crystal & system & theory & remark & harmonic wavenumber [cm-1] \\
\hline
(101)-oriented alpha-cristobalite SiO$_2$ with 4.9 Q3 Si-OH surface sites per nm² & band of the Si-O stretch of O bonded to Hf and Si (mixed with the Hf-O stretch of O bonded to Hf and Si; one mode per cell) at the reacting site after the step O-Hf(C5H5)(NMe2)(OH)* + H2O → O-Hf(C5H5)(OH)2* + HNMe2 (earlier: HfCp(NMe2)3 binds at O-H and loses NMe2 as HNMe2, then H2O replaces the grafted group's NMe2 with OH, releasing HNMe2), 1.6 nm² per periodic cell & rev-vdW-DF2 & such values missed their lab check in r2SCAN+rVV10; the product may have lower forms & 1027 \\